First-principles data

Hf5Co4Zn in P4/mmm, tetragonal, (110)-oriented surface, slab thickness = 6.7 Å by hybrid DFT (HSE06) => near-Fermi-level density of states (DOS, window half-width ≈ 0.2 eV) 0.408 states/eV per atom, spin polarisation near the Fermi level 18.75 %, highest spin magnetic moment among all atomic sites 1.700 μ_B
In4GaAlAs6 in C222, orthorhombic, point defect Sn(In) (site 1 of 2), on 1 of 8 sublattice sites by DFT (r2SCAN) (remark: doubtful) => substitution energy 1.22 eV
BeSiSb2 in I-42d, tetragonal, (110)-oriented surface, slab thickness = 6.1 Å by LAK (remark: doubtful) => workfunction 5.04 eV
PdNi5Te4Se4 in Imm2, orthorhombic by mBEEF => calculated bandgap 0.00 eV